1. orthorhombic Cu2MgSiTeSe3 in Pmn2_1, no. 31: r2SCAN+rVV10 magnetization M 0.0 Bohr magnetons per atom
2. triclinic TlRe6Se8Cl3 in P-1, no. 2: r2SCAN+rVV10 shear modulus μ 18 GPa, Young's modulus 47 GPa
3. orthorhombic CdAsP in Pna2_1, no. 33: derived from a search for surface states (r2SCAN) semi-local surface gap normalised to the bulk value, E_g,surf/E_g,bulk 100 %
4. tetragonal ZrCu2Si2 in I4/mmm, no. 139: RPBE E_ad of H using RPBE -0.06 eV, E_ad of N using RPBE -0.72 eV, RPBE adsorption energy difference E_ads(H) − E_ads(N) 0.66 eV
5. cubic SrCu in Pm-3m, no. 221, (2 1 1) facet: r2SCAN+rVV10 surface energy per unit area 0.6 J/m^2
6. cubic double perovskite barium zinc tungstate: DFT-HSE06 calculated E_g (direct) 4.64 eV, density ρ 7.69 g/cm^3, E_compound − E_competing phases -4 meV per atom
7. tetragonal Ta3MnRu4 in P4/mmm, no. 123: DFT-r2SCAN density ρ 13.61 g/cm^3, E_compound − E_competing phases -16 meV per atom, cohesive energy (E_coh) 6.98 eV/atom
8. orthorhombic Ni6MnO8 in Cmmm, no. 65, (0 1 1) facet, slab: large: the study of adsorption in HSE06+D4 (starting from r2SCAN's structures) energy of adsorption of OH from the D4-corrected HSE06 hybrid functional 0.721 eV
9. rhombohedral PbGe2I6 in R-3, no. 148: r2SCAN+rVV10 magnetization M 0.0 Bohr magnetons per atom
10. rhombohedral CsMo6Te7 in R-3, no. 148: r2SCAN+rVV10 formation enthalpy -0.5 eV/atom
11. tetragonal CuMg2GaS4 in I-42m, no. 121: DFT-HSE06 cell volume per atom 21 Å³/atom
12. orthorhombic RuNbO4 in Cmmm, no. 65: r2SCAN+rVV10 cell volume per atom 11 Å³/atom
13. Ag in Fm-3m, no spin: DFT-r2SCAN formation enthalpy 0.0 eV/atom
14. B11 TiAu in P4/nmm, no. 129: DFT-PBEsol compression modulus 163 GPa
15. orthorhombic InAsSe in Pnma, no. 62: DFT-HSE06 calculated E_g (direct) 1.20 eV, bandgap calculated with spin–orbit coupling (SOC) 1.18 eV
16. CaZnBi2 in I4/mmm, (100) surface: DFT-r2SCAN surface energy per unit area 0.5 J/m^2
17. hexagonal SmZn3P3 in P6_3/mmc, no. 194: DFT-HSE06 (remark: 4f levels left out) calculated E_g (direct) 1.79 eV, bandgap calculated with spin–orbit coupling (SOC) 0.57 eV
18. cubic TiFeSb in F-43m, no. 216, (1 1 0) facet, slab: large: DFT-r2SCAN ΔE_F* (r2SCAN) -2.218 eV
19. orthorhombic Pr2Pt4Zn3 in Cmce, no. 64: r2SCAN+rVV10 compression modulus 134 GPa
20. perovskite CdVO3, (0 1 0) facet: DFT-r2SCAN (remark: on the CdO side of (010), nearest to Cd and O) r2SCAN E_act for H2_ads dissociation 0.04 eV, energy of the H2 dissociation transition state with the r2SCAN functional -0.06 eV
21. tetragonal La2Pt4AlSi3 in P-4m2, no. 115, (1 0 2) facet: DFT-r2SCAN surface energy per unit area 1.4 J/m^2
22. orthorhombic Ge3AsTe4 in Imm2, no. 44: r2SCAN+rVV10 magnetization M 0.0 Bohr magnetons per atom
23. tetragonal In3GaSb4 in I-42m, no. 121, N interstitial defect (N_i): the study of a defect (r2SCAN+rVV10, against HSE06's band edges) defect formation energy (DFE) with E_F at the center of the band gap, under defect-favoring growth conditions 3.46 eV, ΔE_f of the interstitial (E_F at mid-gap, μ of the pure element) 2.43 eV
24. orthorhombic Hf3MnN in Cmcm, no. 63, (0 1 1) facet: DFT-r2SCAN surface energy per unit area 2.0 J/m^2